First-principles data

PBEsol run on Au3MoPd12 in P4/mmm, neutral Au-on-Pd antisite (AuPd) (site 4 of 5), calculated in a cell of 32 atoms finished: N(E) within ~0.4 eV of EF = 1.059 states/eV per atom
PBEsol+D3(BJ) run on AuLaS2 (010) in C2/m, 4.6 Å thick film (remark: doubtful: it includes the strain energy of another functional's geometry) finished: surface formation energy = 0.73 J/m^2
SevenNet-l3i5 (machine-learned potential) run on TlTaF6 in Fm-3m (remark: without LO-TO splitting) finished: highest phonon wavenumber at q = 0 (without LO–TO splitting) = 674 cm-1
r2SCAN run on SrGa2Si2 in P-3m1, (11-20) surface, 4.2 Å film finished: ionization potential = 3.98 eV
rMS-RPBEl run on CrPd14Te in P4/mmm, neutral Pd vacancy (VPd) (site 2 of 5), calculated in a cell of 32 atoms (remark: doubtful) finished: total spin moment ms of the cell = 5.133 μB
r2SCAN run on Ag3Pt in Pm-3m, Pd on the Pt site (PdPt), sublattice concentration 1/8 finished: lattice constant a = 4.051 Å, average distance from the impurity site to the 12 nearest atoms = 2.864 Å, relative change in mean atomic volume = -0.021 %
PBEsol run on Fe5Si3 in Im-3m, Mn on the Fe site (MnFe) (next to 8 Fe), Mn doping level: 5% finished: N(E) within ~0.4 eV of EF = 0.567 states/eV per atom, spin polarization ratio near the Fermi energy = 32.27 %, total spin moment ms of the cell = 14.55 μB, largest local magnetic moment (spin contribution) = 2.501 μB
r2SCAN run on InLiO6Si2 pyroxene finished: formation energy from the elements = -2.69 eV/atom
r2SCAN run on CuLa2Mg4Pt (010) in Amm2, 8.7 Å thick film finished: mean nearest-neighbour distance = 2.755 Å, height difference between the highest and lowest nuclei in the film = 6.628 Å, shortest nearest-neighbor distance = 2.668 Å
r²SCAN+D3(BJ) run on In3Al2N2P3 in Imm2, (100) surface, 3.8 Å film finished: surface formation energy = 0.84 J/m^2
MACE-MPA-0 (machine-learned potential) run on NaYSSe in R3m finished: lowest zone-centre optic mode frequency (negative when imaginary) = 117.1 cm-1
HISS run on Ba3Ca in C2/m, La substituting for Ca, 1 in 8 finished: N(E) within ~0.4 eV of EF = 1.437 states/eV per atom
r2SCAN run on B4InSb5 in Cm, neutral B vacancy (VB) (site 1 of 2), 30-atom host supercell, chemical potentials taken from the elemental phases finished: E_form = -0.34 eV
r²SCAN+D3(BJ)-ATM run on AgMo6 (010) in Fmmm, 6.6 Å thick film finished: surface formation energy = 2.91 J/m^2
r²SCAN+SOC run on IrSiZr (100) in Pnma, 9.8 Å thick film finished: workfunction = 4.83 eV
r²SCAN+D3(BJ)-ATM run on AlClHgS in P3m1 (remark: doubtful: it relaxed to a cell whose proportions differ from the given one's by over 8%) finished: formation energy from the elements = -1.10 eV/atom
r²SCAN+D3(BJ) run on ordered Hf0.5Ti0.5Br3 in P-31m, neutral interstitial H (H_i), calculated in a cell of 24 atoms finished: maximum atomic displacement in the host lattice = 0.568 Å
HSE06 run on Zr3Ti3SiAs2 in P31m, Bi substituting for As, 1 in 6 finished: N(E) within ~0.4 eV of EF = 0.362 states/eV per atom
r2SCAN run on SrMo2Si2C in P4/mmm, O substituting for C, 1 in 4 finished: ΔE_sub = -2.98 eV
r2SCAN run on TaCr2 in Fd-3m, Li substituting for Cr, 6.25% Li finished: N(E) within ~0.4 eV of EF = 0.740 states/eV per atom
r2SCAN run on LaCuAu2 in Cmcm finished: average distance from Cu to its 12 nearest neighbors = 3.078 Å
PBEsol run on F2H4HfK2 in Amm2 finished: low-frequency dielectric constant = 7.1
PBEsol+DMFT run on Co2Pd (10-10) in P-62m, 3.9 Å thick film finished: maximum dynamically screened moment of a d shell in the paramagnetic state = 1.816 μB, maximum instantaneous local moment of a d shell = 1.949 μB
PBEsol run on C4CrNbTa2 in R3m, Mn on the Nb site (MnNb), sublattice concentration 1/4 finished: ΔE_sub = 2.28 eV
HSE06 run on C2OTi6 (001) in P4_2/mnm, 4.6 Å thick film finished: workfunction = 3.58 eV
PBEsol run on Al3MoTi2 (100) in Cmmm, 6.1 Å thick film finished: N(E) within ~0.2 eV of EF = 0.724 states/eV per atom
r2SCAN run on Cd6SeTe5 in C2 finished: calculated widest gap in the density of states around EF = 0.436 eV, calculated energy of the lowest unoccupied state relative to the highest occupied state = 0.436 eV
r2SCAN run on LiTiP2O7 in P21, neutral O vacancy (site 6 of 7), 44-atom cell, from the pure elements finished: E_form = 4.53 eV
LDA run on Ag2AlGaO4 in I-4, neutral Ag vacancy (VAg) (site 2 of 2), 32-atom host supercell, chemical potentials taken from the elemental phases (remark: doubtful: it includes the strain energy of another functional's geometry) finished: E_form = 1.17 eV
GAM run on Hf2S10Sn2Zr in Cm (remark: doubtful: it includes the strain energy of another functional's geometry) finished: formation energy from the elements = -0.73 eV/atom
r2SCAN run on RaAg2SnS4 in I222, neutral Sn-on-S antisite, 32-atom cell finished: average outward displacement of the defect's nearest neighbors = -0.012 Å, maximum atomic displacement in the host lattice = 0.539 Å
r2SCAN run on Al2MoRh3 in P4/mmm finished: bulk modulus B = 239 GPa